Calculated properties

We ran vdW-DF3-opt2 on ZnPt₂TiLa in I4̄m2 and found that its density of states within about 0.2 eV of the Fermi level is 1.094 states/eV per atom.
We ran LDA on Zn₄Sc₃Si₂(101̄0) surface in P6̄2m (11.1 Å film) and found that its density of states within about 0.2 eV of the Fermi level is 0.420 states/eV per atom.
We ran vdW-DF3-opt1 on the (001) surface of CaLa2Pd in Pnma (9.6 Å film) and found that its density of states within about 0.2 eV of the Fermi level is 1.401 states/eV per atom.
When Zn₂Ag₂Ca(100) surface in I4/mmm (8.2 Å film) is calculated with HSE06 (remark: doubtful), the density of states within about 0.2 eV of the Fermi level is 0.402 states/eV per atom.
We ran r²SCAN on a slab cut parallel to the (001) plane of CuAg₈ (about 11 Å thick ({311} on the underlying cubic axes), with Hg for the outermost Ag) and found that its density of states within about 0.2 eV of the Fermi level is 0.259 states/eV per atom.
We ran rMS-RPBEl on AlRu₄Ta₂Ti in R3̄m and found that its density of states within about 0.2 eV of the Fermi level is 0.414 states/eV per atom.
We ran PBEsol on ZrS in P4/nmm and found that its density of states within about 0.2 eV of the Fermi level is 0.588 states/eV per atom and its mean Fermi velocity is 5.707 10⁵ m/s.
When Al₂Au₈Mg(110) surface in C2/m (7.7 Å film) is calculated with PBEsol (remark: doubtful), the density of states within about 0.2 eV of the Fermi level is 0.294 states/eV per atom.
When a 2D sheet of TaSnTiS₆ in Cm (2 layers) is calculated with rev-vdW-DF2, the density of states within about 0.2 eV of the Fermi level is 0.296 states/eV per atom.
We ran PBEsol on Sn₂Pd₂La(010) surface in C2/m (10.2 Å film) and found that its density of states within about 0.2 eV of the Fermi level is 0.622 states/eV per atom.
We ran v2-sregTM on the (10-11) surface of Ca4Ga2Al in R-3m (13.1 Å film) and found that its density of states within about 0.2 eV of the Fermi level is 0.922 states/eV per atom.
When Ni3Sn-type AlLa₃(0001) surface in P6₃/mmc (10.7 Å film) is calculated with WC, the density of states within about 0.2 eV of the Fermi level is 1.142 states/eV per atom.